First-principles data

crystal	symmetry	theory	result
strontium gallium sulfide (SrGa2S4)	#66	r2SCAN	C11 120 GPa; C12 19.6 GPa; C13 19.3 GPa; C22 61.5 GPa; C23 20.6 GPa; C33 64.3 GPa
AgScCr2O7	C2	r2SCAN+U	C44 50.9 GPa; C55 44.3 GPa; C66 27.4 GPa; C15 -6.3 GPa; C25 16.9 GPa; C35 11.5 GPa
BaVF4	#63	r2SCAN+U	C11 159 GPa; C12 15.3 GPa; C13 45.4 GPa; C22 50.5 GPa; C23 37.7 GPa; C33 101 GPa
Cs2SnTe4	#62	r2SCAN+rVV10	C44 7.6 GPa; C55 9.5 GPa; C66 10.9 GPa
YPd4GaAl2	#166	r2SCAN	C11 219 GPa; C12 102 GPa; C13 89.7 GPa; C33 135 GPa; C44 50.4 GPa; C14 -4.9 GPa
beta-erbium dihydride	-	r2SCAN	C11 150 GPa; C12 64.6 GPa; C44 81.6 GPa
Cu2ScF8	#12	r2SCAN	C11 150 GPa; C12 46.1 GPa; C13 45.3 GPa; C22 210 GPa; C23 49.4 GPa; C33 117 GPa
Y2IrSn4	#38	r2SCAN	C44 19.7 GPa; C55 24.0 GPa; C66 33.6 GPa
terlinguaite (Hg2OCl)	-	r2SCAN	C44 25.7 GPa; C55 18.2 GPa; C66 11.3 GPa; C15 3.2 GPa; C25 8.2 GPa; C35 0.3 GPa
BaV2O2F8	P-1	r2SCAN+rVV10	C11 62.5 GPa; C12 30.8 GPa; C13 16.2 GPa; C22 74.4 GPa; C23 27.3 GPa; C33 62.4 GPa
Ta3Nb2Ir	#65	r2SCAN	C11 348 GPa; C12 180 GPa; C13 159 GPa; C22 346 GPa; C23 158 GPa; C33 341 GPa
TaBe2	Fd-3m	r2SCAN	C11 338 GPa; C12 92.0 GPa; C44 142 GPa
C4H8Cl2CoO2	#15	r2SCAN+rVV10	C11 18.1 GPa; C12 12.7 GPa; C13 14.6 GPa; C22 52.3 GPa; C23 15.8 GPa; C33 41.5 GPa
Mg2PtSi2	#12	r2SCAN	C44 26.0 GPa; C55 74.1 GPa; C66 31.3 GPa; C15 8.1 GPa; C25 13.2 GPa; C35 3.8 GPa
Ba2TaVO6	#139	r2SCAN+U	C11 334 GPa; C12 98.7 GPa; C13 93.7 GPa; C33 278 GPa; C44 94.9 GPa; C66 109 GPa
HfTi3N	Pmn21	r2SCAN	C44 79.7 GPa; C55 87.3 GPa; C66 17.3 GPa
CaBiO(PO4)	#2	r2SCAN	C24 9.7 GPa; C25 10.9 GPa; C26 -9.1 GPa; C34 -7.4 GPa; C35 -25.8 GPa; C36 18.2 GPa
SrP3	#12	r2SCAN	C11 104 GPa; C12 36.1 GPa; C13 37.3 GPa; C22 117 GPa; C23 12.8 GPa; C33 79.7 GPa
Mg4Pt7Ge6	#229	r2SCAN	C11 233 GPa; C12 100 GPa; C44 65.1 GPa
La8CuZn2	C2/m	r2SCAN	C44 20.4 GPa; C55 7.9 GPa; C66 19.1 GPa; C15 0.2 GPa; C25 -4.3 GPa; C35 -2.7 GPa
BaGa2Se2S2	Cccm	r2SCAN+rVV10	C44 16.4 GPa; C55 11.2 GPa; C66 24.1 GPa
CoFeP2O7	#1	r2SCAN+U	C11 185 GPa; C12 121 GPa; C13 82.7 GPa; C22 224 GPa; C23 117 GPa; C33 162 GPa
WP3O9	#9	r2SCAN+U	C46 12.8 GPa
ScNbIr2Sb2	Pmn21	r2SCAN	C44 78.9 GPa; C55 77.6 GPa; C66 66.5 GPa